Simulation summary

When Al2 In1 Ti3 in #123 is calculated with GGA-PBEsol, the elastic constant C33 is 175.8 GPa, the elastic constant C44 is 101.3 GPa, the Drude plasma energy (mean over directions) is 4.185 eV, the Drude plasma energy (in the basal plane) is 4.790 eV, the Drude plasma energy (along c) is 2.580 eV and the resistivity times mean free path, ρλ (mean over directions) is 10.76 10⁻¹⁶ Ω m². When Bi1 In1 O4 in #15 is calculated with GGA-PBEsol, the density of states within about 0.4 eV of the Fermi level is 0.411 states/eV per atom, the shear modulus (Hill average) is 49.24 GPa, the Young's modulus (Hill average) is 131.0 GPa, the Poisson's ratio (Hill average) is 0.330, the longitudinal speed of sound in a polycrystal is 4.773 km/s and the transverse speed of sound in a polycrystal is 2.404 km/s. When Cs1 Rb3 S2 in #115 is calculated with HSE03, the calculated smallest direct gap is 2.671 eV. When Ag1 Au1 La1 Pd1 in #160 is calculated with GGA-PBEsol, the lowest optical phonon at the zone centre (negative if imaginary) is 55.32 cm⁻¹, the resistivity from phonons at 300 K (in the basal plane) is 20.23 μΩ cm, the resistivity from phonons at 300 K (along c) is 55.57 μΩ cm, the electron-phonon coupling constant λ is 0.385 and the electrons' mean free path at 300 K is 6.784 nm.